Simulation summary

When H interstitial in amorphous Ga-Zn-O (Ga:Zn = 1:5) (28 sampled electron trap sites, E_F at the CBM) is calculated with r²SCAN (remark: a learned potential made the glass), the share of sites whose stable charge is +1 is 100 %.

When dicobalt hexacarbonyl tert-butylacetylene adsorbed on Si(111), with one CH3 on each top Si atom (0.87 intact molecules per nm²) is calculated with r2SCAN+rVV10, the deformation energy of the surface is 0.03 eV, the deformation energy of the adsorbate is 0.01 eV, the interaction energy of the deformed adsorbate and surface is -0.72 eV and the nonlocal dispersion term of the adsorption energy is -0.57 eV.

When the elementary step AlH2(N(CH3)2)* → AlH2* + N(CH3)2* over the Al/Ir-terminated IrAl(110) slab is calculated with rev-vdW-DF2 (remark: this method missed its lab check), the energy of the transition state relative to the gas-phase reactant is -2.68 eV.

We ran r2SCAN ΔSCF on r2SCAN+rVV10 geometries on a surface Si atom (bonded to 3 N, and to O of the adsorbate; 1.7 Å below the adsorbate-free surface's top heavy atom; one of 2 alike) beside reacted O3 (split into O (on Si) and O2 (on N and Si)) on bare (0001) β-Si3N4 (adsorbed at a surface density of 0.67 × 10¹⁴ per cm²) (remark: its lab check passed, but had no case like this; the surface is metastable, as it has a lower form; other products may be lower) and found that its core-level Si 2p3/2 binding energy (from the vacuum level of the adsorbate-free surface, calibrated to one measured line) is 107.25 eV, its core-level Si 2p3/2 binding-energy shift (relative to the substrate's own line) is 0.44 eV, its initial-state part of the Si 2p3/2 shift (relative to the substrate's own line) is 0.27 eV and its final-state (screening) part of the Si 2p3/2 shift (relative to the substrate's own line) is 0.17 eV.

We ran RPBE//rev-vdW-DF2 on cyclo[C(CH3)(SiH3)CHCHCHCH]* dissociation to cyclo[C(CH3)(SiH2)CHCHCHCH]* + H* over the Sc/Si-terminated (010) surface of ScSi (indexed with c < a < b) (remark: the program warned about an electronic state; it probably has a faster way to split) and found that its activation barrier from the adsorbed reactant is 0.30 eV and its energy of the transition state relative to the gas-phase reactant is -0.44 eV.

When (diethylamino)trimethylsilane adsorbed on clean ruthenium (0001) surface (cell footprint 1.01 nm²) is calculated with transition-state theory on r2SCAN+rVV10, the Arrhenius activation energy of molecular desorption (250 °C) is 1.34 eV, the log10 of the prefactor of molecular desorption in s⁻¹ (250 °C) is 19.0, the log10 of the rate constant of molecular desorption in s⁻¹ (150 °C) is 3.0, the log10 of the rate constant of molecular desorption in s⁻¹ (250 °C) is 6.1, the log10 of the rate constant of molecular desorption in s⁻¹ (350 °C) is 8.1 and the log10 of the rate constant of molecular desorption in s⁻¹ (450 °C) is 9.6.

When the reaction Si-O + H2 → Si-H + H-O of one molecule with one Si-O bond in porous organosilicate glass (SiCOH) with two methyl groups to three Si (modelled as Si27C18O45H54) (at one 1.62 Å bond picked for a low transition state, with the attacked Si bonded to 3 O and 1 C, and the leaving O to 2 Si at an angle of 136° to the bond) is calculated with r2SCAN+rVV10 (remark: this method missed its lab check on reaction energies; the glass is a bond-switching model), the free energy of reaction (each gas at 1 bar, 25 °C) is 1.83 eV, the free energy of reaction (each gas at 1 bar, 400 °C) is 2.28 eV and the free energy of reaction (each gas at 1 bar, 900 °C) is 2.88 eV.

When gaseous 2-C4F6 (name: hexafluoro-2-butyne) is calculated with binary-encounter-Bethe (BEB) theory on Hartree-Fock orbitals with an ωB97M-V threshold (remark: not checked against measurements), the total electron-impact ionization cross section at 15 eV is 0.374 Å², the total electron-impact ionization cross section at 20 eV is 1.23 Å², the total electron-impact ionization cross section at 30 eV is 4.25 Å², the total electron-impact ionization cross section at 50 eV is 8.17 Å², the total electron-impact ionization cross section at 70 eV is 9.93 Å² and the total electron-impact ionization cross section at 100 eV is 10.8 Å².

When the reaction Hf(NMe2)4 → C8H23HfN4* + H* (by C-H scission; Hf(NMe2)4 = tetrakis(dimethylamido)hafnium) at a full inhibitor layer of 1,3-dimethylimidazol-2-ylidene (bound by IMe → C5H7N2* + ½ H2; 3.4 per nm²), less one molecule per cell, on clean copper (111) surface (lateral cell area 1.48 nm², under 10 Pa of gas) is calculated with transition-state theory on optB88-vdW//r2SCAN+rVV10 (remark: not checked against measurements; a product has no bond to the surface, and might desorb; assumes that the H is carried off; from a constrained structure, not a true saddle; its electronic state is in doubt; the inhibitors move aside, over an unknown barrier; with estimated vibrations), the log10 of the net rate per site in s⁻¹, ignoring competing reactions (150 °C) is -12.1, the log10 of the net rate per site in s⁻¹, ignoring competing reactions (250 °C) is -10.8 and the log10 of the net rate per site in s⁻¹, ignoring competing reactions (350 °C) is -9.9.

When an O atom (bonded to 1 In and 2 Ga; 3.60 Å from the defect) at an O vacancy holding one H (charge +1; as H on metal; the missing O was bonded to 3 In and 1 Ga; nearest metals Ga at 1.9 Å, In at 2.2 Å, In at 2.4 Å, In at 2.6 Å and Ga at 3.6 Å) in amorphous form of InGaZnO4 is calculated with HSE06 on r2SCAN geometries (remark: such values missed their lab check; a learned potential made the glass), the quadrupole coupling C_Q of ¹⁷O is 5.67 MHz.

When Rh thermal ALD on Rh(111) from the precursor [Rh(acac)(CO)2] with consecutive O2 and NH3 pulses (doses: 10 Pa for 2 s then 100 Pa for 10 s then 100 Pa for 10 s, with 5 s purges, acac: acetylacetonate) is calculated with a mean-field microkinetic model on optB88-vdW//rev-vdW-DF2 (worse than guessing on published processes) (remark: this model missed its lab check; depends on steps whose barriers are unknown; the model has no sink for the precursor's carbon, so any that stays limits growth; self-limited growth, with solid C favoured), the net Rh growth per cycle (100 °C) is 2.1 atoms/nm².

We ran r2SCAN + T-matrix and Boltzmann transport on substitutional C on the B site (C_B) in cubic boron nitride (1×10²⁰ cm⁻³ of defects in the +1 charge state, neglecting phonon-carrier scattering) (remark: this method missed its lab check on dopants that give free carriers; the defect's scattering is probably a little low) and found that its lattice thermal conductivity at 300 K (with only the defect's force-constant change) is 769 W/(m K).

We ran HSE06 on O vacancy near the amorphous ZrO2/amorphous SiO2 interface (0.3 Å from interface 1 in a-ZrO2, coordinated by 1 Si and 1 Zr) (remark: one site in one model; a metastable level; this method missed its lab check) and found that its transition level above valence band of amorphous ZrO2 (+1/0) is 2.47 eV, its transition level below conduction band of amorphous ZrO2 (+1/0) is 2.59 eV, its transition level above valence band of amorphous SiO2 (+1/0) is 3.24 eV and its transition level below conduction band of amorphous SiO2 (+1/0) is 4.23 eV.

We ran r2SCAN + transition-state theory with r2SCAN vibrations on the Al adatom on Al/Cu-terminated D513 Cu2Al3(11-20) (ideal truncation of the bulk crystal) (remark: this method missed its lab check on pure metals' adatoms; this ideal face wouldn't be stable in equilibrium) and found that its log10 of the defect's own diffusion coefficient in cm²/s at 300 °C (along [001]) is -6.7.

We ran harmonic transition-state theory on rev-vdW-DF2 on the reaction NiCp2* → Ni(Cp)* + (Cp)* on Ni/Si-terminated NiSi(111) precovered with 1.9 (Cp) per nm² (1.54 nm² of surface per periodic cell) (remark: this method missed its lab check on clean surfaces' barriers; any barrier to entering the layer is left out; DFT didn't follow the whole path; may be too fast, as any rise to the separated fragments isn't counted) and found that its log10 of the reaction probability per collision from the gas (300 °C, if the layer doesn't block it) is -4.6.

We ran r2SCAN with HSE06 band edges on Rh on Hf's site in monoclinic HfO2 [P21/c] (remark: less sure for a partly filled d or f shell; a lower state may be missing; a charge may not be stable; the carriers may be the host's own; the host's gap may be too narrow) and found that its transition level above valence band (+3/+2) is 0.08 eV and its transition level below conduction band (+3/+2) is 5.60 eV.